Simulation summary

| compound | method | remark | rate per path of the adatom exchange mechanism with a surface-layer atom at 25 °C [s⁻¹] | rate per path of the adatom exchange mechanism with a surface-layer atom at 100 °C [s⁻¹] | rate per path of the adatom exchange mechanism with a surface-layer atom at 250 °C [s⁻¹] | rate per path of the adatom exchange mechanism with a surface-layer atom at 400 °C [s⁻¹] |
|---|---|---|---|---|---|---|
| adsorbed Mn monomer on compressively strained Cu(110) (1.5%, biaxial) | transition-state theory on PBEsol with r2SCAN+rVV10's prefactor | not checked against measurements; the prefactor is assumed, and may be tenfold off | 6e+08 | 3e+09 | 1.9e+10 | 5.4e+10 |